Task: estimate the HISS result for a strontium dopant on a gallium site (Sr_Ga) in beta-Ga2O3 (C2/m) (on the Ga site with 6 O neighbours at a mean 2.00 Å, net spin 1 μB at charge +2 and 2 μB at charge +1) (remark: the same atoms are lower as another defect; the spin is unsure; may be a broken-symmetry spin state; such values missed their lab check).
Answer: relaxation energy in charge state +2, from the equilibrium geometry of charge state +1 1.23 eV, mean number of phonons emitted (Huang–Rhys factor) on relaxing in charge state +2 from the charge +1 geometry 32, effective harmonic phonon energy of the q = +2 potential energy curve in the +2/+1 configuration coordinate diagram 33 meV, relaxation energy in charge state +1, from the equilibrium geometry of charge state +2 1.45 eV, mean number of phonons emitted (Huang–Rhys factor) on relaxing in charge state +1 from the charge +2 geometry 33 and effective harmonic phonon energy of the q = +1 potential energy curve in the +2/+1 configuration coordinate diagram 39 meV

Task: estimate the DD-r2SCAN result for a silver dopant on a germanium site (Ag_Ge) in argutite (GeO2) (net spin 1 μB at charge 0 and 2 μB at charge -1) (remark: such values missed their lab check).
Answer: relaxation energy in charge state 0, from the equilibrium geometry of charge state -1 0.91 eV, mean number of phonons emitted (Huang–Rhys factor) on relaxing in charge state 0 from the charge -1 geometry 13, effective harmonic phonon energy of the q = 0 potential energy curve in the 0/-1 configuration coordinate diagram 65 meV, relaxation energy in charge state -1, from the equilibrium geometry of charge state 0 1.01 eV, mean number of phonons emitted (Huang–Rhys factor) on relaxing in charge state -1 from the charge 0 geometry 14 and effective harmonic phonon energy of the q = -1 potential energy curve in the 0/-1 configuration coordinate diagram 66 meV

Task: estimate the HSE06 result for a vacancy of In next to interstitial H in InGaZnO4 (P2/m) (with its cations ordered, on the In site with 6 O neighbours at a mean 2.19 Å, net spin 1 μB at charge -1 and 0 μB at charge -2) (remark: from an extrapolated curve; such values missed their lab check).
Answer: relaxation energy in charge state -1, from the equilibrium geometry of charge state -2 1.02 eV and mean number of phonons emitted (Huang–Rhys factor) on relaxing in charge state -1 from the charge -2 geometry 32

Task: estimate the DD-r2SCAN result for the complex formed by the carbon vacancy and a nitrogen dopant on a carbon site (V_C–N_C) in 4H-CSi (on the hexagonal site of C and the quasi-cubic site of C, net spin 1 μB at charge +2 and 0 μB at charge +1) (remark: a lower electronic state was found; the pair isn't bound at some charges; such values missed their lab check).
Answer: relaxation energy in charge state +2, from the equilibrium geometry of charge state +1 0.77 eV, mean number of phonons emitted (Huang–Rhys factor) on relaxing in charge state +2 from the charge +1 geometry 23, effective harmonic phonon energy of the q = +2 potential energy curve in the +2/+1 configuration coordinate diagram 30 meV, relaxation energy in charge state +1, from the equilibrium geometry of charge state +2 0.79 eV, mean number of phonons emitted (Huang–Rhys factor) on relaxing in charge state +1 from the charge +2 geometry 19 and effective harmonic phonon energy of the q = +1 potential energy curve in the +2/+1 configuration coordinate diagram 38 meV

Task: estimate the HSE06 result for In on Ga's site next to a vacancy of Ga in wurtzite GaN (P63mc) (net spin 2 μB at charge +1 and 3 μB at charge 0) (remark: the same atoms are lower as another defect; may be a broken-symmetry spin state; the spin is unsure; such values missed their lab check).
Answer: relaxation energy in charge state +1, from the equilibrium geometry of charge state 0 0.47 eV, mean number of phonons emitted (Huang–Rhys factor) on relaxing in charge state +1 from the charge 0 geometry 13, effective harmonic phonon energy of the q = +1 potential energy curve in the +1/0 configuration coordinate diagram 28 meV, relaxation energy in charge state 0, from the equilibrium geometry of charge state +1 0.36 eV, mean number of phonons emitted (Huang–Rhys factor) on relaxing in charge state 0 from the charge +1 geometry 11 and effective harmonic phonon energy of the q = 0 potential energy curve in the +1/0 configuration coordinate diagram 24 meV

Q: What does HISS give for the complex formed by a nitrogen substitutional and an aluminum substitutional (N_Ge–Al_Ge) in Ge (net spin 0 μB at charge 0 and 1 μB at charge -1) (remark: one charge is never the lowest (negative U); such values missed their lab check)?
A: The relaxation energy in charge state 0, from the equilibrium geometry of charge state -1 is 0.59 eV, the mean number of phonons emitted (Huang–Rhys factor) on relaxing in charge state 0 from the charge -1 geometry is 24, the effective harmonic phonon energy of the q = 0 potential energy curve in the 0/-1 configuration coordinate diagram is 25 meV and the effective harmonic phonon energy of the q = -1 potential energy curve in the 0/-1 configuration coordinate diagram is 13 meV.

Task: estimate the DD-r2SCAN result for the complex formed by hydrogen in an interstitial position and an oxygen dopant on a nitrogen site (H_i–O_N) in beta-N4Si3 (P63/m) (on the N site with 3 Si neighbours at a mean 1.73 Å, net spin 1 μB at charge -1 and 0 μB at charge -2, in a metastable form at charge -2) (remark: one charge is never the lowest (negative U); a lower electronic state was found; the pair isn't bound at some charges; such values missed their lab check).
Answer: relaxation energy in charge state -1, from the equilibrium geometry of charge state -2 2.16 eV, mean number of phonons emitted (Huang–Rhys factor) on relaxing in charge state -1 from the charge -2 geometry 42, effective harmonic phonon energy of the q = -1 potential energy curve in the -1/-2 configuration coordinate diagram 48 meV, relaxation energy in charge state -2, from the equilibrium geometry of charge state -1 1.67 eV, mean number of phonons emitted (Huang–Rhys factor) on relaxing in charge state -2 from the charge -1 geometry 29 and effective harmonic phonon energy of the q = -2 potential energy curve in the -1/-2 configuration coordinate diagram 54 meV

Task: estimate the DD-RSH-CAM result for an iridium dopant on an aluminum site (Ir_Al) in AlAs8Ga7 (F-43m) (an ordered alloy) (remark: a lower state may be missing; unreliable, as a larger cell changes the relaxation energy greatly).
Answer: E_rel (h⁺ capture at q = -1) 0.13 eV and mean phonon energy Eph for capture of a hole by the -1 charge state 25 meV

Q: What does HSE06 give for the complex formed by the oxygen vacancy and a titanium dopant on a hafnium site (V_O–Ti_Hf) in m-HfO2 (on the O site with 3 Hf neighbours at a mean 2.08 Å, net spin 2 μB at charge 0 and 1 μB at charge -1, in a metastable form at charge -1) (remark: such values missed their lab check)?
A: The relaxation energy in charge state 0, from the equilibrium geometry of charge state -1 is 1.05 eV, the mean number of phonons emitted (Huang–Rhys factor) on relaxing in charge state 0 from the charge -1 geometry is 34, the effective harmonic phonon energy of the q = 0 potential energy curve in the 0/-1 configuration coordinate diagram is 25 meV, the relaxation energy in charge state -1, from the equilibrium geometry of charge state 0 is 0.91 eV, the mean number of phonons emitted (Huang–Rhys factor) on relaxing in charge state -1 from the charge 0 geometry is 30 and the effective harmonic phonon energy of the q = -1 potential energy curve in the 0/-1 configuration coordinate diagram is 23 meV.

Q: What does HSE06 give for a phosphorus dopant on a nitrogen site (P_N) in AlN (net spin 1 μB at charge +1 and 0 μB at charge 0) (remark: such values missed their lab check)?
A: The relaxation energy in charge state +1, from the equilibrium geometry of charge state 0 is 0.68 eV, the mean number of phonons emitted (Huang–Rhys factor) on relaxing in charge state +1 from the charge 0 geometry is 13, the effective harmonic phonon energy of the q = +1 potential energy curve in the +1/0 configuration coordinate diagram is 42 meV, the relaxation energy in charge state 0, from the equilibrium geometry of charge state +1 is 0.83 eV, the mean number of phonons emitted (Huang–Rhys factor) on relaxing in charge state 0 from the charge +1 geometry is 14 and the effective harmonic phonon energy of the q = 0 potential energy curve in the +1/0 configuration coordinate diagram is 53 meV.

Task: estimate the HISS result for boron in an interstitial position (B_i) in quartz (O2Si) (P3221) (net spin 0 μB at charge +3 and 1 μB at charge +2) (remark: one charge is never the lowest (negative U); an unsure charge correction; from an extrapolated curve; such values missed their lab check).
Answer: relaxation energy in charge state +2, from the equilibrium geometry of charge state +3 3.68 eV

Q: What does HSE06 give for Sn on Zr's site in monoclinic ZrO2 (P21/c) (net spin 0 μB at charge 0 and 1 μB at charge -1) (remark: one charge is never the lowest (negative U); from an extrapolated curve; such values missed their lab check)?
A: The relaxation energy in charge state -1, from the equilibrium geometry of charge state 0 is 0.92 eV and the mean number of phonons emitted (Huang–Rhys factor) on relaxing in charge state -1 from the charge 0 geometry is 19.

Task: estimate the HSE06 result for interstitial N in HfZrO4 (Pc) (net spin 1 μB at charge -2 and 0 μB at charge -3) (remark: one charge is never the lowest (negative U); the same atoms are lower as another defect; such values missed their lab check).
Answer: relaxation energy in charge state -2, from the equilibrium geometry of charge state -3 1.48 eV, mean number of phonons emitted (Huang–Rhys factor) on relaxing in charge state -2 from the charge -3 geometry 44, effective harmonic phonon energy of the q = -2 potential energy curve in the -2/-3 configuration coordinate diagram 29 meV, relaxation energy in charge state -3, from the equilibrium geometry of charge state -2 1.67 eV, mean number of phonons emitted (Huang–Rhys factor) on relaxing in charge state -3 from the charge -2 geometry 46 and effective harmonic phonon energy of the q = -3 potential energy curve in the -2/-3 configuration coordinate diagram 32 meV

Q: What does HSE06 give for nitrogen in an interstitial position (N_i) in α-Al2O3 (R-3c) (net spin 0 μB at charge +3 and 1 μB at charge +2) (remark: the same atoms are lower as another defect; such values missed their lab check)?
A: The relaxation energy in charge state +3, from the equilibrium geometry of charge state +2 is 2.31 eV, the mean number of phonons emitted (Huang–Rhys factor) on relaxing in charge state +3 from the charge +2 geometry is 30, the effective harmonic phonon energy of the q = +3 potential energy curve in the +3/+2 configuration coordinate diagram is 73 meV, the relaxation energy in charge state +2, from the equilibrium geometry of charge state +3 is 5.70 eV, the mean number of phonons emitted (Huang–Rhys factor) on relaxing in charge state +2 from the charge +3 geometry is 120 and the effective harmonic phonon energy of the q = +2 potential energy curve in the +3/+2 configuration coordinate diagram is 47 meV.

Task: estimate the HSE06 result for a bismuth dopant on a titanium site (Bi_Ti) in anatase O2Ti (I41/amd) (net spin 1 μB at charge 0 and 0 μB at charge -1) (remark: one charge is never the lowest (negative U); such values missed their lab check).
Answer: relaxation energy in charge state 0, from the equilibrium geometry of charge state -1 0.90 eV, mean number of phonons emitted (Huang–Rhys factor) on relaxing in charge state 0 from the charge -1 geometry 16, effective harmonic phonon energy of the q = 0 potential energy curve in the 0/-1 configuration coordinate diagram 49 meV, relaxation energy in charge state -1, from the equilibrium geometry of charge state 0 0.93 eV, mean number of phonons emitted (Huang–Rhys factor) on relaxing in charge state -1 from the charge 0 geometry 16 and effective harmonic phonon energy of the q = -1 potential energy curve in the 0/-1 configuration coordinate diagram 49 meV

Q: What does DD-r2SCAN give for C on O's site in bixbyite In2O3 (Ia-3) (net spin 1 μB at charge +5 and 0 μB at charge +4, in a metastable form at charge +4) (remark: it has rearranged away from the named sites; one charge is never the lowest (negative U); the same atoms are lower as another defect; an unsure charge correction; such values missed their lab check)?
A: The relaxation energy in charge state +5, from the equilibrium geometry of charge state +4 is 0.87 eV, the mean number of phonons emitted (Huang–Rhys factor) on relaxing in charge state +5 from the charge +4 geometry is 45, the effective harmonic phonon energy of the q = +5 potential energy curve in the +5/+4 configuration coordinate diagram is 15 meV and the effective harmonic phonon energy of the q = +4 potential energy curve in the +5/+4 configuration coordinate diagram is 16 meV.

Q: What does HISS give for a phosphorus dopant on an oxygen site (P_O) in OZn (net spin 1 μB at charge +2 and 0 μB at charge +1) (remark: one charge is never the lowest (negative U); such values missed their lab check)?
A: The relaxation energy in charge state +2, from the equilibrium geometry of charge state +1 is 1.01 eV, the mean number of phonons emitted (Huang–Rhys factor) on relaxing in charge state +2 from the charge +1 geometry is 52, the effective harmonic phonon energy of the q = +2 potential energy curve in the +2/+1 configuration coordinate diagram is 16 meV, the relaxation energy in charge state +1, from the equilibrium geometry of charge state +2 is 0.96 eV, the mean number of phonons emitted (Huang–Rhys factor) on relaxing in charge state +1 from the charge +2 geometry is 51 and the effective harmonic phonon energy of the q = +1 potential energy curve in the +2/+1 configuration coordinate diagram is 16 meV.

Q: What does r2SCAN give for hydrogen in an interstitial position (H_i) in GaP (net spin 0 μB at charge +1 and 1 μB at charge 0, in a metastable form at charge 0) (remark: one charge is never the lowest (negative U); such values missed their lab check)?
A: The relaxation energy in charge state +1, from the equilibrium geometry of charge state 0 is 0.32 eV, the mean number of phonons emitted (Huang–Rhys factor) on relaxing in charge state +1 from the charge 0 geometry is 13, the effective harmonic phonon energy of the q = +1 potential energy curve in the +1/0 configuration coordinate diagram is 25 meV, the relaxation energy in charge state 0, from the equilibrium geometry of charge state +1 is 0.18 eV, the mean number of phonons emitted (Huang–Rhys factor) on relaxing in charge state 0 from the charge +1 geometry is 8.6 and the effective harmonic phonon energy of the q = 0 potential energy curve in the +1/0 configuration coordinate diagram is 19 meV.

Task: estimate the HISS result for Au on Cd's site in zinc-blende CdTe (F-43m) (net spin 1 μB at charge 0 and 0 μB at charge -1) (remark: such values missed their lab check).
Answer: relaxation energy in charge state 0, from the equilibrium geometry of charge state -1 0.15 eV, mean number of phonons emitted (Huang–Rhys factor) on relaxing in charge state 0 from the charge -1 geometry 16, effective harmonic phonon energy of the q = 0 potential energy curve in the 0/-1 configuration coordinate diagram 8 meV, relaxation energy in charge state -1, from the equilibrium geometry of charge state 0 0.18 eV, mean number of phonons emitted (Huang–Rhys factor) on relaxing in charge state -1 from the charge 0 geometry 18 and effective harmonic phonon energy of the q = -1 potential energy curve in the 0/-1 configuration coordinate diagram 9 meV